Simulation summary

HSE06 predicts that Rb2P2MnS6 (010) (P2_1/c, No. 14) (t_film = 6.1 Å) has a nearest-neighbor distance averaged over all atoms of 2.308 angstrom, a film thickness t from the outermost nuclear positions of 4.137 angstrom and a shortest interatomic contact of 2.013 angstrom. HSE06 predicts that KTlCdSnTe4 (010) (I222, No. 23) (t_film = 12.6 Å) has a nearest-neighbor distance averaged over all atoms of 2.977 angstrom, a film thickness t from the outermost nuclear positions of 11.66 angstrom and a shortest interatomic contact of 2.748 angstrom. r2SCAN gives Hf2V3Fe (10-10) (P6_3/mmc, No. 194) (t_film = 13.3 Å) a nearest-neighbor distance averaged over all atoms of 2.587 angstrom, a film thickness t from the outermost nuclear positions of 11.81 angstrom and a shortest interatomic contact of 2.392 angstrom. r2SCAN gives the (10-10) surface of Y4Ag2ZnAl (R-3m) (5.8 Å film) a nearest-neighbor distance averaged over all atoms of 2.946 angstrom, a film thickness t from the outermost nuclear positions of 4.412 angstrom and a shortest interatomic contact of 2.860 angstrom. r2SCAN predicts that the (101) surface of Co5InAl4 (P4/mmm) (11.1 Å film) (remark: doubtful) has a nearest-neighbor distance averaged over all atoms of 2.442 angstrom, a film thickness t from the outermost nuclear positions of 10.62 angstrom and a shortest interatomic contact of 2.352 angstrom. HSE06 predicts that CaZnTeO5 (010) (C2/c, No. 15) (t_film = 9.2 Å) has a nearest-neighbor distance averaged over all atoms of 1.914 angstrom, a film thickness t from the outermost nuclear positions of 8.036 angstrom and a shortest interatomic contact of 1.749 angstrom. r2SCAN predicts that the (100) surface of Ni3Al2 (Fdd2) (6.3 Å film) has a nearest-neighbor distance averaged over all atoms of 2.361 angstrom. PBEsol predicts that wolframite nickel(II) tungstate (110) (t_film = 10.6 Å) (remark: not the ground state) has a nearest-neighbor distance averaged over all atoms of 1.866 angstrom, a film thickness t from the outermost nuclear positions of 11.77 angstrom and a shortest interatomic contact of 1.699 angstrom. PBEsol gives UCrO4 (001) (P2_1/c, No. 14) (t_film = 5.3 Å) a nearest-neighbor distance averaged over all atoms of 1.935 angstrom, a film thickness t from the outermost nuclear positions of 3.964 angstrom and a shortest interatomic contact of 1.873 angstrom. r2SCAN gives the (11-20) face of scandium monosulfide (ScS) (P6_3/mmc, No. 194) (t_film = 3.6 Å) a nearest-neighbor distance averaged over all atoms of 2.490 angstrom, a film thickness t from the outermost nuclear positions of 2.299 angstrom and a shortest interatomic contact of 2.490 angstrom. PBEsol gives a (100) surface slab of TiCoPtGa (thickness ≈ 10 Å, In substituted for the outermost Ga) a nearest-neighbor distance averaged over all atoms of 2.543 angstrom, a height difference Δz between the highest and lowest atoms of 8.781 angstrom and a nearest-neighbour distance from a substitution site to the rest of the slab of 2.700 angstrom. HSE06 gives the (010) surface of SrNiF4 (Cmc21) (21.5 Å film) (remark: not the ground state) a nearest-neighbor distance averaged over all atoms of 2.069 angstrom, a film thickness t from the outermost nuclear positions of 20.38 angstrom and a shortest interatomic contact of 1.957 angstrom. HSE06 gives the (010) surface of SrTeO4 (P2/c) (12.1 Å film) a nearest-neighbor distance averaged over all atoms of 1.980 angstrom, a film thickness t from the outermost nuclear positions of 10.38 angstrom and a shortest interatomic contact of 1.823 angstrom. PBEsol predicts that AgTeSe4 (110) (P2/c, No. 13) (t_film = 7.9 Å) has a nearest-neighbor distance averaged over all atoms of 2.461 angstrom, a film thickness t from the outermost nuclear positions of 6.000 angstrom and a shortest interatomic contact of 2.350 angstrom. r2SCAN predicts that Au2Sb (0001) (P6_3/mmc, No. 194) (t_film = 4.3 Å) has a nearest-neighbor distance averaged over all atoms of 2.804 angstrom, a film thickness t from the outermost nuclear positions of 2.958 angstrom and a shortest interatomic contact of 2.804 angstrom. r2SCAN gives WPt3 (10-10) (P6_3/mmc, No. 194) (t_film = 9.5 Å) a nearest-neighbor distance averaged over all atoms of 2.665 angstrom, a film thickness t from the outermost nuclear positions of 7.743 angstrom and a shortest interatomic contact of 2.597 angstrom.